DFT results

Calculations on MgAl2Se4 (R-3m) with r²SCAN yield a K_0 of 27 GPa. Calculations on orthorhombic In2O (No. 72) with r²SCAN yield a mean atomic volume of 20 Å³ per atom.